TASK gives a missing Si atom near the SiO$_2$/4H-SiC(11-20) interface (2.3 Å into the 4H-SiC from interface 1, at a site bonded to 4 C) (remark: one site in one model; the same calculation in HSE06 missed its lab check) a trap energy E$_T$ − E$_V$ for the -2/-3 transition, with E$_V$ of 4H-SiC of 2.78 eV.
TASK predicts that a Si vacancy near the interface of Al2O3 on 4H-SiC(0001) (3.3 Å into the 4H-SiC from interface 1, the Si face, (0001), of 4H-SiC against Al2O3, at a site bonded to 4 C) (remark: one site in one model; the defect moves or rebonds away from this site; the same calculation in HSE06 missed its lab check) has a trap energy E$_T$ − E$_V$ for the +2/+1 transition, with E$_V$ of 4H-SiC of 1.09 eV and a trap energy E$_T$ − E$_V$ for the +1/-1 transition, with E$_V$ of 4H-SiC of 1.51 eV.